First-principles data

- Ba2SiP2 (P21/c), holes: HSE06 with spin–orbit coupling Seebeck coefficient at room temperature and a carrier concentration of 1e+18 cm⁻³ 447 μV/K, Seebeck coefficient at room temperature and a carrier concentration of 1e+19 cm⁻³ 255 μV/K, Seebeck coefficient at room temperature and a carrier concentration of 1e+20 cm⁻³ 101 μV/K, Seebeck coefficient at room temperature and a carrier concentration of 1e+21 cm⁻³ 50 μV/K